First-principles data

a-SiO2 (4.1 OH/nm²), reaction O-H* + Hf(MeCp)2Me(OMe) → O-Hf(MeCp)2(OMe)* + CH4 (Hf(MeCp)2Me(OMe) = methoxo(methyl)bis(methylcyclopentadienyl)hafnium) at a full inhibitor layer of butylphosphonic acid (bound by BuPO3H2 + OH* → PC4H10O3* + H2O; 3.4 per nm²), 10 Pa gas pressure, 1.45 nm² cell by transition-state theory on optB88-vdW//r²SCAN+rVV10 (remark: not checked against measurements; from a constrained structure, not a true saddle; one patch of a glass that a learned potential made; the slab has a lower form; with estimated vibrations) => log10 of the rate constant of the reaction from the adsorbed state in s⁻¹ (250 °C) -32.6